Computed values

- dinickel silicide (Ni2Si) (Pnma, orthorhombic), solute Ag atoms, rich limits from the elemental reference phases or the onset of spontaneous vacancy formation, neglecting secondary compound phases: RPBE on r2SCAN geometries (remark: the same calculation in r2SCAN missed its lab check) Q (V_Ni mechanism, equilibrium, Ni-rich, from the most stable site) 3.17 eV, activation energy for Ni-vacancy-mediated diffusion at equilibrium under Si-rich conditions, referenced to the most stable site 1.26 eV
- Ni2Al3 (P-3m1), dissolved In, rich limits set by the pure elements or spontaneous vacancies, ignoring other compounds: RPBE on r2SCAN geometries (remark: the same calculation in r2SCAN missed its lab check; this route is in doubt) Q (V_Ni mechanism, equilibrium, Ni-rich, from the most stable site) 6.15 eV, activation energy for Al-vacancy-mediated diffusion at equilibrium under Ni-rich conditions, referenced to the most stable site 2.41 eV, activation energy for Ni-vacancy-mediated diffusion at equilibrium under Al-rich conditions, referenced to the most stable site 2.18 eV, Q (V_Al mechanism, equilibrium, Al-rich, from the most stable site) 3.40 eV